{"formula": "As4S4 (arsenic monosulfide)", "sg": "C2/c", "xc": "r2SCAN+rVV10", "electron effective mass for density of states calculations [m_0]": 3.4, "conduction band effective density of states Nc at room temperature [cm⁻³]": 1.6e+20, "energy separation between the two lowest conduction bands [eV]": 0.00, "hole eff. mass [m_0]": 1.1, "m*_DOS,h [m_0]": 1.1, "300 K effective density of valence-band states NV [cm⁻³]": 2.9e+19}